Computed values

Q: What does HSE06-D3//r2SCAN+rVV10 give for GaMe3 adsorbed on amorphous SiO2 with 4.1 F per nm² (non-dissociative adsorption, θ = 0.69 nm⁻²) (remark: not checked against measurements; one small patch, and a learned potential made the glass; the surface is metastable, as it has a lower form)?
A: The adsorption energy, negative when adsorption is favourable is -0.62 eV.

Q: What does r2SCAN+rVV10 give for InMe3 adsorbed on bare hexagonal La2O3(0001) (non-dissociative adsorption, θ = 0.83 nm⁻²) (remark: not checked against measurements)?
A: The adsorption energy, negative when adsorption is favourable is -1.73 eV.

Task: estimate the optB88-vdW//rev-vdW-DF2 result for MoO2Cl2 adsorbed on Mo(110) precovered with 10.7 O per nm² (1.12 nm² cell) (remark: the same calculation in rev-vdW-DF2 missed its lab check on clean surfaces; the layer rearranges into a higher form than its reference, and a lower one may exist; an adsorbed state may be short-lived; it may split as it lands; the layer has a lower arrangement that the search missed).
Answer: surface binding energy of the adsorbate, E$_{b}$ (negative if bound) -2.68 eV and adsorption energy penalty vs. the clean surface (positive = weaker binding) 2.26 eV

Task: estimate the r2SCAN+rVV10 result for hexafluoroacetylacetone (enol) adsorbed on chlorinated rutile TiO2(110), with 2.6 terminal Cl and 2.6 bridging Cl per nm² (non-dissociative adsorption, θ = 0.87 nm⁻²) (remark: not checked against measurements; depends on the slab's thickness).
Answer: adsorption energy, negative when adsorption is favourable -1.28 eV

Task: estimate the optB88-vdW//rev-vdW-DF2 result for atomic F adsorbed on Rh(111) precovered with 23.8 B per nm² (1.01 nm² cell) (remark: the same calculation in rev-vdW-DF2 missed its lab check on clean surfaces; the surface itself rearranges; the layer has a lower arrangement that the search missed).
Answer: surface binding energy of the adsorbate, E$_{b}$ (negative if bound) -6.05 eV and adsorption energy penalty vs. the clean surface (positive = weaker binding) -2.30 eV

Q: What does r2SCAN+rVV10 give for imidazole adsorbed on 4H-SiC(0001), with one OH on each top Si atom (non-dissociative adsorption, θ = 1.02 nm⁻²) (remark: not checked against measurements; an idealized termination)?
A: The adsorption energy, negative when adsorption is favourable is -0.51 eV.

Task: estimate the HSE06-D3//r2SCAN+rVV10 result for SiH2(NMe2)2 adsorbed on fluorinated α-Al2O3(0001), with 15.3 bridging F per nm² (non-dissociative adsorption, θ = 0.73 nm⁻²) (remark: not checked against measurements).
Answer: adsorption energy, negative when adsorption is favourable -0.49 eV

Task: estimate the rev-vdW-DF2//r2SCAN+rVV10 result for O$_{2}$ adsorbed on OH-terminated amorphous InGaZnO$_{4}$ (6.9 OH nm⁻²) (non-dissociative adsorption, θ = 0.86 nm⁻²) (remark: not checked against measurements; one small patch, and a learned potential made the glass; the surface is metastable, as it has a lower form).
Answer: adsorption energy, negative when adsorption is favourable -0.14 eV

Task: estimate the ωB97M-V//r2SCAN+rVV10 result for AlCl3 adsorbate on a hydroxylated monoclinic HfO2(001) surface with a bridging OH coverage of 7.6 per nm² (adsorbed without dissociation, 0.95/nm²) (remark: not checked against measurements; counts from the monomer, though the vapour can be largely dimers; at best metastable, as a reacted form is lower in r2SCAN+rVV10).
Answer: adsorption energy, negative when adsorption is favourable -2.87 eV

Task: estimate the rev-vdW-DF2 result for SiMe3(OH) adsorbed on bare TiN(100) (non-dissociative adsorption, θ = 0.86 nm⁻²) (remark: the same calculation in r2SCAN+rVV10 missed its lab check).
Answer: adsorption energy, negative when adsorption is favourable -0.90 eV

Q: What does HSE06-D3//r2SCAN+rVV10 give for AlMe2Cl adsorbed on a free monolayer of h-BN (non-dissociative adsorption, θ = 0.74 nm⁻²) (remark: not checked against measurements; counts from the monomer, though the vapour can be largely dimers)?
A: The adsorption energy, negative when adsorption is favourable is -0.62 eV.

Q: What does RPBE//rev-vdW-DF2 give for HI adsorbed on the Al-terminated (110) surface of γ-TiAl (remark: the same calculation in rev-vdW-DF2 missed its lab check)?
A: The surface binding energy of the adsorbate, E$_{b}$ (negative if bound) is 0.02 eV.

Q: What does HSE06-D3//r2SCAN+rVV10 give for O$_{3}$ on a Ge(100)-(2×1) slab whose dimer atoms each carry one H (non-dissociative adsorption, θ = 0.78 nm⁻²) (remark: not checked against measurements; at best metastable, as a reacted form is lower in r2SCAN+rVV10; a bond of the surface opens)?
A: The adsorption energy, negative when adsorption is favourable is -2.08 eV.

Task: estimate the rev-vdW-DF2//r2SCAN+rVV10 result for SiMe2(NMe2)2 adsorbed on a free monolayer of MoS2, with one top S in 16 missing (non-dissociative adsorption, θ = 0.72 nm⁻²) (remark: not checked against measurements).
Answer: adsorption energy, negative when adsorption is favourable -0.59 eV

Q: What does r2SCAN+rVV10 give for AlMe3 adsorbed on AlN(10-10), with one F on each top Al and one H on each top N (non-dissociative adsorption, θ = 1.08 nm⁻²) (remark: not checked against measurements; counts from the monomer, though the vapour can be largely dimers)?
A: The adsorption energy, negative when adsorption is favourable is -0.96 eV.

Q: What does r2SCAN+rVV10 give for Mo(CO)6(ads) on clean Ir(111) (adsorbed without dissociation, 0.98/nm²) (remark: this method missed its lab check; at best metastable, as a reacted form is lower in r2SCAN+rVV10)?
A: The adsorption energy, negative when adsorption is favourable is -3.40 eV.

Task: estimate the vdW-DF2 result for AlMeCl2 adsorbed on bare NiSi(010), in the setting Pnma, whose b is the shortest axis (coverage 0.89 per nm², intact) (remark: not checked against measurements; the thin slab distorts; counts from the monomer, though the vapour can be largely dimers; the surface is metastable, as it has a lower form; at best metastable, as a reacted form is lower in r2SCAN+rVV10).
Answer: adsorption energy, negative when adsorption is favourable -1.06 eV

Task: estimate the r2SCAN+rVV10 result for acetone adsorbed on bare Si(100), with buckled dimers (p(2×2)) (non-dissociative adsorption, θ = 0.85 nm⁻²) (remark: this method missed its lab check).
Answer: adsorption energy, negative when adsorption is favourable -2.26 eV

Task: estimate the vdW-DF2 result for SiMe2(NMe2)2 adsorbed on bare Cu(111) (coverage 1.14 per nm², intact) (remark: the same calculation in r2SCAN+rVV10 missed its lab check).
Answer: adsorption energy, negative when adsorption is favourable -0.56 eV

Q: What does rev-vdW-DF2 give for clean NiAl(110) with adsorbed HF (non-dissociative adsorption, θ = 1.08 nm⁻²) (remark: the same calculation in r2SCAN+rVV10 missed its lab check)?
A: The adsorption energy, negative when adsorption is favourable is -0.23 eV.

Q: What does rev-vdW-DF2//r2SCAN+rVV10 give for SiF$_{4}$ on clean Si$_{0.5}$Ge$_{0.5}$(100), p(2×2) reconstruction with asymmetric (buckled) dimers (non-dissociative adsorption, θ = 0.82 nm⁻²) (remark: the same calculation in r2SCAN+rVV10 missed its lab check; one random arrangement of the alloy; at best metastable, as a reacted form is lower in r2SCAN+rVV10)?
A: The adsorption energy, negative when adsorption is favourable is -0.26 eV.

Task: estimate the optB88-vdW//rev-vdW-DF2 result for WBr4 adsorbate on the silicon-terminated (112) face of tetragonal-phase WSi2 (remark: the same calculation in rev-vdW-DF2 missed its lab check; the surface itself rearranges).
Answer: surface binding energy of the adsorbate, E$_{b}$ (negative if bound) -3.21 eV and formation energy with W(s), HBr(g) and H$_{2}$(g) as reference states -3.66 eV

Q: What does r2SCAN+rVV10 give for SiMe3Cl adsorbed on GaN(0001), with OH on three in four of the top Ga atoms and H2O on the rest (non-dissociative adsorption, θ = 0.95 nm⁻²) (remark: not checked against measurements; the slab has an unscreened polarization field; the surface is metastable, as it has a lower form; at best metastable, as a reacted form is lower in r2SCAN+rVV10)?
A: The adsorption energy, negative when adsorption is favourable is -0.45 eV.

Task: estimate the r2SCAN+rVV10 result for SiH$_{4}$ on the fluorinated (0001) surface of wurtzite ZnO, bridging F density 5.6 nm⁻² (non-dissociative adsorption, θ = 0.92 nm⁻²) (remark: not checked against measurements; the slab has an unscreened polarization field; a bond of the surface opens).
Answer: adsorption energy, negative when adsorption is favourable -0.51 eV

Task: estimate the ωB97M-V//r2SCAN+rVV10 result for Si$_{2}$Cl$_{6}$ adsorbate on a bare m-ZrO$_{2}$($\bar{1}$11) slab (non-dissociative adsorption, θ = 0.75 nm⁻²) (remark: not checked against measurements; at best metastable, as a reacted form is lower in r2SCAN+rVV10).
Answer: adsorption energy, negative when adsorption is favourable -2.24 eV

Q: What does optB88-vdW//rev-vdW-DF2 give for the CH$_{3}$NH$_{2}$ adsorbate on a Mo/Si-terminated (110) slab of tetragonal MoSi$_{2}$ (remark: the same calculation in rev-vdW-DF2 missed its lab check)?
A: The surface binding energy of the adsorbate, E$_{b}$ (negative if bound) is -1.38 eV and the ΔE$_{f}$ (vs. CH$_{4}$(g), NH$_{3}$(g), H$_{2}$(g)) is -0.35 eV.

Q: What does rev-vdW-DF2 give for the Cl adatom on Co-precovered, Si-terminated CoSi$_{2}$(111) (2.7 Co/nm²) (simulation cell of 1.12 nm² in the surface plane) (remark: this method missed its lab check on clean surfaces)?
A: The surface binding energy of the adsorbate, E$_{b}$ (negative if bound) is -3.30 eV and the adsorption energy penalty vs. the clean surface (positive = weaker binding) is -0.08 eV.

Task: estimate the vdW-DF2 result for CF4 adsorbed on W(110), with half a layer of O in threefold hollows (2×1) (coverage 0.88 per nm², intact) (remark: not checked against measurements).
Answer: adsorption energy, negative when adsorption is favourable -0.20 eV

Q: What does rev-vdW-DF2 give for CoCp(CO)2 adsorbed on bare Co(0001) (non-dissociative adsorption, θ = 1.19 nm⁻²) (remark: the same calculation in r2SCAN+rVV10 missed its lab check)?
A: The adsorption energy, negative when adsorption is favourable is -2.56 eV.

Task: estimate the rev-vdW-DF2//r2SCAN+rVV10 result for BCl$_{3}$ on β-Ga$_{2}$O$_{3}$(010) with a fluorinated surface of 2.9 terminal and 8.7 bridging F per nm² (non-dissociative adsorption, θ = 0.73 nm⁻²) (remark: not checked against measurements; the surface is metastable, as it has a lower form).
Answer: adsorption energy, negative when adsorption is favourable -1.27 eV

Task: estimate the rev-vdW-DF2 result for SiMe2Cl2 adsorbed on Ru(0001), with a quarter layer of O in hcp hollows (2×2) (non-dissociative adsorption, θ = 0.99 nm⁻²) (remark: not checked against measurements; at best metastable, as a reacted form is lower in r2SCAN+rVV10).
Answer: adsorption energy, negative when adsorption is favourable -0.79 eV

Q: What does rev-vdW-DF2//r2SCAN+rVV10 give for InMe3 adsorbed on β-Si3N4(0001) with 6.0 OH and 6.0 NH per nm² (non-dissociative adsorption, θ = 0.67 nm⁻²) (remark: not checked against measurements; the surface is metastable, as it has a lower form)?
A: The adsorption energy, negative when adsorption is favourable is -0.63 eV.